glassy Ga₂O₃, one N2 molecule, most favorable site in one cell, center to nearest glass atom 2.56 Å before insertion, shortest contact after insertion 2.57 Å for N–O, no thermal motion / r2SCAN+rVV10 (remark: a learned potential made the glass) / harmonic wavenumber ν̃ of the highest-frequency guest mode in a rigid glass matrix 2470 cm^-1 / guest harm. vib. freq. (2nd highest, glass fixed) 240 cm^-1 / 3rd highest guest harmonic frequency in the frozen-host approximation 190 cm^-1 / ω_harm of the guest (4th highest mode, fixed host) 170 cm^-1 / ω_harm of the guest (5th highest mode, fixed host) 130 cm^-1 / ω_harm of the guest (6th highest mode, fixed host) 100 cm^-1
diamond cubic silicon (No. 227), Sn-Pt pair (Sn(Si)–Pt(Si)), charge -1, spin 1/2, about C1 symmetry, nucleus: Si with 1 Pt at 2.31 Å and 3 Si at 2.33 to 2.37 Å, 2.31 Å from the atom with the most spin / r2SCAN on HSE06 geometries (remark: sensitive to the k-mesh; rough, as it's sensitive to the k-mesh; the isotropic part lacks core polarization) / isotropic hyperfine constant a(²⁹Si) -107 MHz / ²⁹Si dipolar hyperfine coupling T (A∥ = a_iso + 2T) -17.7 MHz
alpha-Al2O3 (R-3c), C on Al's site next to Mg on Al's site, charge +1, spin 1/2, about C1 symmetry, nucleus: Mg with 6 O at 1.94 to 2.27 Å, part of the defect, 1.96 Å from the atom with the most spin / HSE06 / ²⁵Mg nuclear quadrupole coupling constant 7.58 MHz / asymmetry parameter η 0.57 / spin-up minus spin-down electron count in the atom's Voronoi cell -0.002 electrons / s contribution to the site's PAW-sphere spin magnetisation -0.001 electrons / p-projected spin magnetization within the atom's PAW sphere -0.001 electrons
molybdenum (No. 229), (100) cleavage through a layer of substitutional W on Mo sites, W areal density 2.52 nm⁻², i.e. 1 per 4 in-plane primitive cells, uncharged cell, interlayer spacing 1.58 Å at the cut / r2SCAN (remark: this method missed its lab check; r2SCAN probably overstates the clean faces' magnetism) / change in relaxed work of separation per W atom (bulk-to-surface segregation energy, negative if embrittling) 0.45 eV / change in relaxed work of separation ΔW_sep/W_sep,0 relative to the pure crystal 2.7 %
tetragonal PbTiO3 (P4mm), Re on Pb's site / DD-RSH-CAM (remark: spin-orbit coupling matters here, and is left out; less sure for a partly filled d or f shell) / (2+/4+) CTL above the VBM 1.86 eV / (2+/4+) CTL below the CBM 2.00 eV / (3-/2-) CTL above the VBM 3.43 eV / (3-/2-) CTL below the CBM 0.43 eV
bare Pd(111) slab, N atom (in C2H6N; bonded to 2 C, and to 2 Pd of the surface) of the adsorbed product of the step Ti(NMe2)4 → Ti(NMe2)3* + NMe2*, areal coverage of 0.95 per square nanometer / PBEsol ΔSCF on r2SCAN+rVV10 geometries (remark: its lab check passed, but had no case like this; the product may have lower forms) / binding energy of the N 1s photoemission line (zero at the Fermi level, calibrated using one measured line) 398.12 eV
amorphous 2:1:3 indium-gallium-zinc oxide, O atom (bonded to 1 Ga and 3 Zn; 3.26 Å from the defect) at interstitial H (charge +1; as a hydroxyl; nearest metals In at 2.7 Å, In at 2.8 Å, Zn at 2.8 Å, Zn at 2.8 Å and Ga at 3.1 Å) / HSE06 on r2SCAN geometries (remark: such values missed their lab check; a learned potential made the glass; includes a lasting rearrangement of the glass) / ¹⁷O QCC (C_Q) -1.09 MHz
low quartz (silicon dioxide), Na-Al pair (Naᵢ–Al(Si)), charge -1, spin 1/2, about C1 symmetry, nucleus: O with 2 Si at 1.60 to 1.61 Å, 3.83 Å from the atom with the most spin / DD-PBE0 on HSE06 geometries (remark: this charge is never the stable one) / isotropic part of the ¹⁷O hyperfine tensor -11.2 MHz / electron–nuclear dipolar coupling constant T for ¹⁷O (A∥ = A_iso + 2T) -0.97 MHz / oxygen-17 quadrupole coupling constant (QCC) -5.47 MHz / spin-up minus spin-down electron count in the atom's Voronoi cell 0.028 electrons
the gas-phase dissociative ionization e⁻ + CrCp(NH2) → Cr(NH2)⁺ + Cp + 2 e⁻ / CCSD(T)//ωB97X-D3(BJ) (remark: not checked against measurements) / reaction threshold energy from thermochemistry at 0 K 10.73 eV
β-Si₃N₄ (0001) surface without adsorbates, C atom (in C6H17N2Si; bonded to 2 H and Si, and to Si of the surface) of reacted SiMe2(NMe2)2 (split into C6H17N2Si (on N and Si) and H (on N)), areal coverage of 0.67 per square nanometer / r2SCAN+rVV10 (remark: the surface is metastable, as it has a lower form; other products may be lower) / C-H bond length (min) 1.09 Å / C-H bond length (max) 1.10 Å / r(C-Si) 1.96 Å / C(adsorbate)-Si(surface) bond distance 1.89 Å / z − z(top heavy atom of the adsorbate-free surface) 1.2 Å
adsorbate-free Ir(111) surface, ordered monolayer of the sulfonic acid C18H38O3S (R-SO3H → RSO3* + ½ H2, R = octadecyl), 4.49 molecules per square nanometre, with 2 in the computational cell / r2SCAN+rVV10 on rev-vdW-DF2 geometries (remark: not checked against measurements; a thicker slab probably binds a little more strongly) / grafting energy per molecule from the vapour onto the ungrafted surface (favourable when negative) -2.75 eV
hexagonal gallium(III) nitride, Ca-B pair (Ca(Ga)–B(Ga)), charge 0, Cs symmetry, local vibrational mode: the 9th highest of 9, in a phonon gap / r2SCAN (remark: its lab check passed, but had no case like this) / harmonic vibrational frequency 434 cm^-1 / harmonic local-mode frequency with boron-10 substituted for the defect's boron-11 atom 437 cm^-1